Calculated properties

Within r²SCAN+rVV10, the calcium lanthanum palladium silicide CaLaPd2Si4 [No. 38] is found to have an energy of formation of -0.78 eV/atom.
Within DFT-LDA, intermetallic Ba4Pt [No. 221] (remark: doubtful: it includes the strain energy of another functional's geometry) is found to have an energy of formation of -0.29 eV/atom.
Within SG4, La8Sc2Sb2SeS3 [No. 12] (remark: doubtful: it includes the strain energy of another functional's geometry) is found to have an energy of formation of -1.11 eV/atom.
Sn2Zn2SeTe3 [No. 166] was studied in DFT (r2SCAN), where its energy of formation equals -0.26 eV/atom.
Within MACE-MPA-0 (machine-learned potential), intermetallic Co5Zn3 [No. 65] is found to have an energy of formation of 0.05 eV/atom.
intermetallic CaZnSn [No. 194] was studied in SevenNet-0 (machine-learned potential), where its energy of formation equals -0.51 eV/atom.
the iron palladium selenide FePdSe4 [No. 14] was studied in WC (remark: doubtful: it includes the strain energy of another functional's geometry), where its energy of formation equals -0.36 eV/atom.
VNi2Sn [P21/m] was studied in DFT (PBEsol), where its energy of formation equals -0.19 eV/atom.
CdZn5Ga4 [R-3m] was studied in DFT (r2SCAN), where its energy of formation equals 0.09 eV/atom.
Within r²SCAN+D3(BJ), Al2Te2S3 [No. 12] is found to have an energy of formation of -0.65 eV/atom.
Within DFT (PBEsol), Ta3Sn [Pm-3n] is found to have an energy of formation of -0.08 eV/atom.
Within DFT (r2SCAN), intermetallic Ba2InAl [No. 160] is found to have an energy of formation of -0.37 eV/atom.
CH6F6N3As [No. 166] was studied in r²SCAN+D3(BJ), where its energy of formation equals -1.29 eV/atom.
Within PET-OMat-S (machine-learned potential), intermetallic LaYCu2Ni2 [No. 164] is found to have an energy of formation of -0.30 eV/atom.
VSn2 [Fddd] was studied in DFT (r2SCAN), where its energy of formation equals -0.02 eV/atom.
Mg2Cd3S3Se2 [No. 44] was studied in hybrid DFT (HSE06), where its energy of formation equals -1.05 eV/atom.
intermetallic NbMoTi6 [No. 123] was studied in r²SCAN+rVV10, where its energy of formation equals 0.08 eV/atom.
Within DFT-LDA, the platinum silver fluoride PtAgF6 [No. 148] (remark: doubtful: it includes the strain energy of another functional's geometry) is found to have an energy of formation of -1.50 eV/atom.
Within DFT (r2SCAN), intermetallic Zr2FeAu [No. 26] is found to have an energy of formation of -0.22 eV/atom.
La2Bi4O8BrCl [No. 139] was studied in DFT (r2SCAN), where its energy of formation equals -2.20 eV/atom.
mercurous fluoride (HgF) [No. 216] was studied in RPA@r²SCAN, where its energy of formation equals -0.70 eV/atom. Experimentally, HgF (tetragonal, I4/mmm) has a formation enthalpy of -242.7 kJ/mol (298 K).
Zn2GeVAs4 [I-42m] was studied in MACE-MPA-0 (machine-learned potential) (remark: not the ground state), where its energy of formation equals -0.07 eV/atom.
Within hybrid DFT (HSE06), the lead tin selenide Pb5SnSe6 [No. 12] is found to have an energy of formation of -0.58 eV/atom.
intermetallic Sr2Ir [No. 12] was studied in hybrid DFT (HSE06), where its energy of formation equals -0.10 eV/atom.